Compound, Space group, Case, Method, Remark, Substitutional energy [eV]
cubic PdAl2, Fm-3m, "Sb_{Pd}, 1 of 16 replaced", DFT-PBEsol, doubtful, 1.9
nine-layer rhombohedral BaRuO3, -, "Pb_{Ru} (site 2 of 2), 1 of 6 replaced", r²SCAN+SOC, doubtful: it includes the strain energy of another functional's geometry, 2.2
MgNi2Cu3, C2/m, "Co substituting for Cu, 1 in 18", DFT-r2SCAN, doubtful: it includes the strain energy of another functional's geometry, 0.5
triclinic Bi4STe5, P1, "Ge_{Bi} (site 4 of 4), 1 of 12 replaced", HSE06+D3(BJ), doubtful: it includes the strain energy of another functional's geometry, 0.8